Ca1 Na1 Sb1 (F-43m) by PBEsol => photon energy at which the absorption coefficient reaches 10 μm⁻¹ 2.018 eV, optical reflectance for 589 nm light 34.72 %, 589 nm refractive index 3.751, imaginary refractive index (589 nm) 0.643, 193 nm refractive index 0.902, imaginary refractive index (193 nm) 1.493
As1 Cu1 Ga2 Se2 (I-4m2) by r2SCAN => photon energy at which the absorption coefficient reaches 10 μm⁻¹ 1.618 eV, optical reflectance for 589 nm light 29.32 %, 589 nm refractive index 3.224, imaginary refractive index (589 nm) 0.635, 193 nm refractive index 2.006, imaginary refractive index (193 nm) 2.411
Mg1 Pb3 S3 Se1 (R3m), +1.5% (0001) biaxial strain by r2SCAN => photon energy at which the absorption coefficient reaches 10 μm⁻¹ 2.357 eV, optical reflectance for 589 nm light 38.33 %, 589 nm refractive index 4.231, imaginary refractive index (589 nm) 0.282, 193 nm refractive index 1.150, imaginary refractive index (193 nm) 1.609
manganese(II) molybdate (MnMoO$_{4}$) (P4/nbm) by r2SCAN (remark: not the ground state) => photon energy at which the absorption coefficient reaches 10 μm⁻¹ 2.271 eV, optical reflectance for 589 nm light 23.23 %, 589 nm refractive index 2.798, imaginary refractive index (589 nm) 0.392, 193 nm refractive index 2.152, imaginary refractive index (193 nm) 1.292; vs lab value: MnMoO4 (C2/m): refractive index = 2.11 (mean index, strongly birefringent)
Mg1 Pb1 Se2 (Pmmn) by r2SCAN+rVV10 (remark: doubtful) => photon energy at which the absorption coefficient reaches 10 μm⁻¹ 1.900 eV, imaginary refractive index (589 nm) 0.691
Ag2 Al1 Ga1 Ge1 O6 (C2) by PBEsol => photon energy at which the absorption coefficient reaches 10 μm⁻¹ 3.939 eV, optical reflectance for 589 nm light 14.36 %, 589 nm refractive index 2.221, imaginary refractive index (589 nm) 0.002, 193 nm refractive index 1.676, imaginary refractive index (193 nm) 1.024
Ba3Ga3Si2SbO14 (P321) by GW (G0W0@r2SCAN) => photon energy at which the absorption coefficient reaches 10 μm⁻¹ 6.797 eV, optical reflectance for 589 nm light 6.910 %, 589 nm refractive index 1.713, imaginary refractive index (589 nm) 0.000, 193 nm refractive index 2.007, imaginary refractive index (193 nm) 0.033
MgCu2GeSe4 (I-4) by r2SCAN => photon energy at which the absorption coefficient reaches 10 μm⁻¹ 1.312 eV, optical reflectance for 589 nm light 24.27 %, 589 nm refractive index 2.574, imaginary refractive index (589 nm) 0.906, 193 nm refractive index 2.602, imaginary refractive index (193 nm) 1.920
O5 Sc2 Sr2 (P4/mmm) by HSE06 => photon energy at which the absorption coefficient reaches 10 μm⁻¹ 5.787 eV, optical reflectance for 589 nm light 10.32 %, 589 nm refractive index 1.946, imaginary refractive index (589 nm) 0.000, 193 nm refractive index 2.498, imaginary refractive index (193 nm) 0.543
Ag2 Hg1 S4 Si1 (Pmn2$_{1}$) by GW (G0W0@PBEsol) => photon energy at which the absorption coefficient reaches 10 μm⁻¹ 2.789 eV, optical reflectance for 589 nm light 22.59 %, 589 nm refractive index 2.802, imaginary refractive index (589 nm) 0.155, 193 nm refractive index 2.363, imaginary refractive index (193 nm) 1.450
Cd1 S4 Sn3 (P-43m) by r2SCAN+rVV10 => photon energy at which the absorption coefficient reaches 10 μm⁻¹ 1.633 eV, optical reflectance for 589 nm light 29.60 %, 589 nm refractive index 3.021, imaginary refractive index (589 nm) 0.998, 193 nm refractive index 1.331, imaginary refractive index (193 nm) 2.252
aluminium tetraoxycarbide (Al$_{4}$CO$_{4}$) (Cmc2$_{1}$), +2.25% shear deformation between [010] and [100] by PBEsol => photon energy at which the absorption coefficient reaches 10 μm⁻¹ 5.033 eV, optical reflectance for 589 nm light 9.937 %, 589 nm refractive index 1.921, imaginary refractive index (589 nm) 0.000, 193 nm refractive index 2.365, imaginary refractive index (193 nm) 0.790; vs lab value: unstrained Al4CO4 (orthorhombic): refractive index = 1.985 (at 589 nm, least principal value)
As2 Cs1 Mg3 P1 Zn1 (Pmm2), -1.5% (010) biaxial strain by HSE06 => photon energy at which the absorption coefficient reaches 10 μm⁻¹ 2.987 eV, optical reflectance for 589 nm light 25.56 %, 589 nm refractive index 3.042, imaginary refractive index (589 nm) 0.090, 193 nm refractive index 1.348, imaginary refractive index (193 nm) 2.240
LuScCu2O2Se2 (P4mm), -1.5% uniaxial strain along [110] by PBEsol => photon energy at which the absorption coefficient reaches 10 μm⁻¹ 2.045 eV, optical reflectance for 589 nm light 36.29 %, 589 nm refractive index 3.917, imaginary refractive index (589 nm) 0.646, 193 nm refractive index 2.123, imaginary refractive index (193 nm) 2.208
Li2YLuS4 (I-4m2) by HSE06 => photon energy at which the absorption coefficient reaches 10 μm⁻¹ 3.962 eV, optical reflectance for 589 nm light 17.70 %, 589 nm refractive index 2.452, imaginary refractive index (589 nm) 0.000, 193 nm refractive index 2.536, imaginary refractive index (193 nm) 1.631
Bi1 Cl6 Cs1 Mg1 (P312), under 3 GPa by r2SCAN => photon energy at which the absorption coefficient reaches 10 μm⁻¹ 4.501 eV, optical reflectance for 589 nm light 10.23 %, 589 nm refractive index 1.940, imaginary refractive index (589 nm) 0.000, 193 nm refractive index 1.506, imaginary refractive index (193 nm) 0.940
In2S3 (R-3m) by r2SCAN+D3(BJ) => photon energy at which the absorption coefficient reaches 10 μm⁻¹ 2.863 eV, optical reflectance for 589 nm light 23.27 %, 589 nm refractive index 2.857, imaginary refractive index (589 nm) 0.132, 193 nm refractive index 2.074, imaginary refractive index (193 nm) 1.718; vs lab value: In2S3 (γ, P-3m1): refractive index = 3.06 (300 K, As-doped)
ordered Mg$_{0.5}$Hg$_{0.25}$Zn$_{0.25}$S (Cm), -3% (010) biaxial strain by HSE06 => photon energy at which the absorption coefficient reaches 10 μm⁻¹ 3.529 eV, optical reflectance for 589 nm light 15.72 %, 589 nm refractive index 2.314, imaginary refractive index (589 nm) 0.000, 193 nm refractive index 2.788, imaginary refractive index (193 nm) 0.838
ordered MgTiIrIn$_{0.5}$Al$_{0.5}$ (P-4m2), -0.5% (001) biaxial strain by MVS => photon energy at which the absorption coefficient reaches 10 μm⁻¹ 1.611 eV, optical reflectance for 589 nm light 57.10 %, 589 nm refractive index 5.801, imaginary refractive index (589 nm) 2.799, 193 nm refractive index 1.524, imaginary refractive index (193 nm) 2.352
Ag4InGaAl2S8 (Amm2) by PBEsol => photon energy at which the absorption coefficient reaches 10 μm⁻¹ 2.803 eV, optical reflectance for 589 nm light 24.01 %, 589 nm refractive index 2.894, imaginary refractive index (589 nm) 0.267, 193 nm refractive index 2.216, imaginary refractive index (193 nm) 1.901
C3 Ge2 (C2/m), in the Si$_{2}$C$_{3}$ lattice by r2SCAN => photon energy at which the absorption coefficient reaches 10 μm⁻¹ 2.829 eV, optical reflectance for 589 nm light 29.65 %, 589 nm refractive index 3.390, imaginary refractive index (589 nm) 0.043, 193 nm refractive index 3.314, imaginary refractive index (193 nm) 1.973
Al2 O5 Sr2 (P4/mmm) by HSE06 => photon energy at which the absorption coefficient reaches 10 μm⁻¹ 5.927 eV, optical reflectance for 589 nm light 8.326 %, 589 nm refractive index 1.811, imaginary refractive index (589 nm) 0.000, 193 nm refractive index 2.059, imaginary refractive index (193 nm) 0.261
B20 RuGe, +1.5% uniaxial deformation along [001] by r2SCAN+rVV10 => photon energy at which the absorption coefficient reaches 10 μm⁻¹ 0.781 eV, optical reflectance for 589 nm light 53.65 %, 589 nm refractive index 5.084, imaginary refractive index (589 nm) 2.618, 193 nm refractive index 2.569, imaginary refractive index (193 nm) 2.613
BaLi4Sb2 (R-3m), +4.5% shear strain between [0001] and [11-20] by HSE03 => photon energy at which the absorption coefficient reaches 10 μm⁻¹ 1.894 eV, optical reflectance for 589 nm light 36.65 %, 589 nm refractive index 3.766, imaginary refractive index (589 nm) 1.032, 193 nm refractive index 0.956, imaginary refractive index (193 nm) 1.897
TlCdF3 (Pm-3m) by PBEsol => photon energy at which the absorption coefficient reaches 10 μm⁻¹ 4.296 eV, optical reflectance for 589 nm light 9.743 %, 589 nm refractive index 1.908, imaginary refractive index (589 nm) 0.000, 193 nm refractive index 1.589, imaginary refractive index (193 nm) 1.094
ordered IrSbTe$_{0.25}$S$_{0.75}$ (R3) by MS-B86bl => photon energy at which the absorption coefficient reaches 10 μm⁻¹ 1.775 eV, optical reflectance for 589 nm light 48.78 %, 589 nm refractive index 5.320, imaginary refractive index (589 nm) 1.266, 193 nm refractive index 1.784, imaginary refractive index (193 nm) 2.619
B6 Ba2 Ca1 O12 (R-3) by r2SCANh => photon energy at which the absorption coefficient reaches 10 μm⁻¹ 7.961 eV, optical reflectance for 589 nm light 6.115 %, 589 nm refractive index 1.657, imaginary refractive index (589 nm) 0.000, 193 nm refractive index 1.865, imaginary refractive index (193 nm) 0.000
N1 O2 Sc1 Ti1 (Imma) by HSE06 => photon energy at which the absorption coefficient reaches 10 μm⁻¹ 2.869 eV, optical reflectance for 589 nm light 23.76 %, 589 nm refractive index 2.886, imaginary refractive index (589 nm) 0.203, 193 nm refractive index 2.227, imaginary refractive index (193 nm) 1.283
Ge1 I1 O6 Sc1 (P312) by HSE06 (remark: doubtful: the cell's symmetry or starting geometry may have kept it from a lower structure) => photon energy at which the absorption coefficient reaches 10 μm⁻¹ 3.057 eV, optical reflectance for 589 nm light 15.37 %, 589 nm refractive index 2.289, imaginary refractive index (589 nm) 0.000, 193 nm refractive index 1.979, imaginary refractive index (193 nm) 0.749
S6 Sr3 W1 (C2/m) by HSE06 => photon energy at which the absorption coefficient reaches 10 μm⁻¹ 1.437 eV, optical reflectance for 589 nm light 43.07 %, 589 nm refractive index 2.820, imaginary refractive index (589 nm) 2.285, 193 nm refractive index 2.303, imaginary refractive index (193 nm) 1.239
ordered Be$_{3}$Cd$_{0.5}$Hg$_{0.5}$S$_{4}$ (F-43m) by HSE06 => photon energy at which the absorption coefficient reaches 10 μm⁻¹ 4.524 eV, optical reflectance for 589 nm light 16.30 %, 589 nm refractive index 2.354, imaginary refractive index (589 nm) 0.000, 193 nm refractive index 3.064, imaginary refractive index (193 nm) 0.758
tetragonal beta-bismuth trioxide by sX-LDA => photon energy at which the absorption coefficient reaches 10 μm⁻¹ 3.545 eV, optical reflectance for 589 nm light 18.50 %, 589 nm refractive index 2.510, imaginary refractive index (589 nm) 0.000, 193 nm refractive index 2.237, imaginary refractive index (193 nm) 1.503; vs lab value: Bi2O3 (P21/c): refractive index = 2.45 (at 589 nm)